Calculated properties

We ran PET-OMAD-S (machine-learned potential) on Zn₃S₂Se [P3m1] (+1.5% biaxial strain in the (0001) plane) and found that its ΔE vs. the undeformed cell is 4.037 meV/atom and its average in-plane stress (tensile positive) is 2.091 GPa. When Fe2CoNi [P4/mmm] (-2.25% uniaxial strain along [100]) is calculated with MEAM (force field), the ΔE vs. the undeformed cell is 0.558 meV/atom and the uniaxial stress σ (positive in tension) is -0.676 GPa. When Zn₂Al₂O₅ [P6₃/mmc] (-3% biaxial strain in the (10-10) plane, other dimensions held) is calculated with rigid-ion Morse (force field), the ΔE vs. the undeformed cell is 26.65 meV/atom and the average in-plane stress (tensile positive) is -15.20 GPa. We ran SevenNet-0 (machine-learned potential) on HfZr₂N₃ [P-3m1] (-1% biaxial strain in the (0001) plane) and found that its ΔE vs. the undeformed cell is 2.540 meV/atom and its average in-plane stress (tensile positive) is -3.405 GPa. We ran PBE+D3(BJ) on Cd2PI [R3m] (-0.75% biaxial strain in the (0001) plane) and found that its ΔE vs. the undeformed cell is 1.153 meV/atom and its average in-plane stress (tensile positive) is -0.790 GPa. When zinc blende Si₀.₅Ge₀.₅ [F-43m] (+3.6% shear strain between [110] and [001]) is calculated with MACE-MPA-0 (machine-learned potential), the ΔE vs. the undeformed cell is 4.758 meV/atom and the shear stress is 1.947 GPa. We ran MACE-MPA-0 (machine-learned potential) on ordered In₀.₅Ga₀.₂₅Al₀.₂₅Sb [P-4m2] (+1.2% biaxial strain in the (001) plane) and found that its ΔE vs. the undeformed cell is 1.566 meV/atom and its average in-plane stress (tensile positive) is 0.631 GPa. We ran GFN1-xTB (tight binding) on 3C-silicon carbide (+2.25% biaxial strain in the (110) plane, other dimensions held) and found that its ΔE vs. the undeformed cell is 17.41 meV/atom and its average in-plane stress (tensile positive) is 10.49 GPa. We ran MACE-MPA-0 (machine-learned potential) on ordered In₀.₂Ga₀.₆Al₀.₂Sb [Imm2] (-2.4% biaxial strain in the (001) plane) and found that its ΔE vs. the undeformed cell is 7.117 meV/atom and its average in-plane stress (tensile positive) is -1.554 GPa. We ran PET-OMat-S+D3(BJ) (machine-learned potential) on ordered In₀.₅Ga₀.₅As [P3m1] (+0.75% biaxial strain in the (11-20) plane) and found that its ΔE vs. the undeformed cell is 1.143 meV/atom and its average in-plane stress (tensile positive) is 0.899 GPa. We ran PBE on indium nitride (InN) (-0.75% biaxial strain in the (10-10) plane) and found that its ΔE vs. the undeformed cell is 1.345 meV/atom and its average in-plane stress (tensile positive) is -1.579 GPa. When InGaAl₄N₆ [Cm] (-2.25% uniaxial strain along [100], other dimensions held) is calculated with PET-MAD-S 1.6 (machine-learned potential), the ΔE vs. the undeformed cell is 6.285 meV/atom and the uniaxial stress σ (positive in tension) is -7.926 GPa. We ran PET-OMat-S (machine-learned potential) on ordered Mg₀.₅Zn₀.₅O [Pm] (+1% biaxial strain in the (001) plane) and found that its ΔE vs. the undeformed cell is 2.023 meV/atom and its average in-plane stress (tensile positive) is 3.232 GPa. We ran PBE+D3(BJ) on In3Se2S [Cm] (+1.5% biaxial strain in the (001) plane) and found that its ΔE vs. the undeformed cell is 2.958 meV/atom and its average in-plane stress (tensile positive) is 1.105 GPa. We ran PBEsol on ordered Hf₀.₂₅Zr₀.₅Ti₀.₂₅O₂ [C222] (-1% biaxial strain in the (001) plane) and found that its ΔE vs. the undeformed cell is 1.604 meV/atom and its average in-plane stress (tensile positive) is -1.841 GPa. We ran rev-vdW-DF2 on WSeTe [P-6m2] (-0.5% biaxial strain in the (0001) plane) and found that its ΔE vs. the undeformed cell is 0.725 meV/atom and its average in-plane stress (tensile positive) is -0.965 GPa. When wurtzite indium antimonide [P6₃mc] (+3% biaxial strain in the (11-20) plane) is calculated with PBE, the ΔE vs. the undeformed cell is 13.96 meV/atom and the average in-plane stress (tensile positive) is 2.061 GPa. When Hf₄C₃N [Cmmm] (+3% uniaxial strain along [100], other dimensions held) is calculated with PET-OMAD-S (machine-learned potential), the ΔE vs. the undeformed cell is 14.27 meV/atom and the uniaxial stress σ (positive in tension) is 12.45 GPa. We ran PBEsol on ordered In₀.₅Al₀.₅As₀.₅Sb₀.₅ [P3m1] (+1.5% biaxial strain in the (10-10) plane) and found that its ΔE vs. the undeformed cell is 4.018 meV/atom and its average in-plane stress (tensile positive) is 1.511 GPa. When CsSrCl3 [P1] (+1.5% shear strain between [100] and [010]) is calculated with PET-OMat-S (machine-learned potential) (remark: doubtful), the ΔE vs. the undeformed cell is 0.155 meV/atom and the shear stress is 0.091 GPa. We ran PET-MAD-S 1.6 (machine-learned potential) on MgBeZn₂S₄ [R3m] (+2.4% uniaxial strain along [1-100], other dimensions held) and found that its ΔE vs. the undeformed cell is 3.858 meV/atom and its uniaxial stress σ (positive in tension) is 2.675 GPa. We ran PET-OMat-S (machine-learned potential) on erbium monosulfide (ErS) [F-43m] (-1.5% biaxial strain in the (001) plane) and found that its ΔE vs. the undeformed cell is 2.799 meV/atom and its average in-plane stress (tensile positive) is -1.070 GPa. When thortveitite-type zinc pyrovanadate (-3.6% uniaxial strain along [100]) is calculated with MACE-MPA-0+D3(BJ) (machine-learned potential), the ΔE vs. the undeformed cell is 3.239 meV/atom and the uniaxial stress σ (positive in tension) is -2.579 GPa. When CoNi₇Al₈ [Pmmm] (+1% biaxial strain in the (001) plane) is calculated with EAM (force field), the ΔE vs. the undeformed cell is 1.098 meV/atom and the average in-plane stress (tensile positive) is 1.552 GPa. When AlB₃Sb₄ [P-43m] (+6.75% shear strain between [001] and [110]) is calculated with CHGNet 0.3.0 (machine-learned potential), the ΔE vs. the undeformed cell is 3.875 meV/atom and the shear stress is 1.235 GPa. We ran PBE on Zn₃S₂Te [I-4m2] (-4.5% biaxial strain in the (001) plane, other dimensions held) and found that its ΔE vs. the undeformed cell is 42.47 meV/atom and its average in-plane stress (tensile positive) is -7.256 GPa. When Cd₇S₅Se₂ [R3m] (+1% uniaxial strain along [1-100]) is calculated with Stillinger-Weber (force field), the ΔE vs. the undeformed cell is 0.765 meV/atom and the uniaxial stress σ (positive in tension) is 0.954 GPa. When ordered Al₀.₅Ga₀.₅BN₂ [Amm2] (+2% uniaxial strain along [001]) is calculated with MACE-MPA-0 (machine-learned potential), the ΔE vs. the undeformed cell is 2.840 meV/atom and the uniaxial stress σ (positive in tension) is 5.622 GPa. When cupric oxide (CuO) [P4₂/mmc] (-0.75% biaxial strain in the (001) plane) is calculated with MACE-MPA-0 (machine-learned potential), the ΔE vs. the undeformed cell is 0.681 meV/atom and the average in-plane stress (tensile positive) is -1.308 GPa. We ran MACE-MPA-0 (machine-learned potential) on MnFe₄Co₃ [Cmm2] (-1.5% biaxial strain in the (001) plane) and found that its ΔE vs. the undeformed cell is 5.558 meV/atom and its average in-plane stress (tensile positive) is -5.271 GPa. We ran SevenNet-l3i5 (machine-learned potential) on ordered In₀.₅Al₀.₅Sb [Pmn2₁] (-1.5% biaxial strain in the (100) plane) and found that its ΔE vs. the undeformed cell is 2.999 meV/atom and its average in-plane stress (tensile positive) is -0.963 GPa. When silver plumbite (Ag₂PbO₂) [C2/c] (-4.5% biaxial strain in the (001) plane) is calculated with CHGNet 0.3.0 (machine-learned potential), the ΔE vs. the undeformed cell is 5.843 meV/atom and the average in-plane stress (tensile positive) is -1.174 GPa.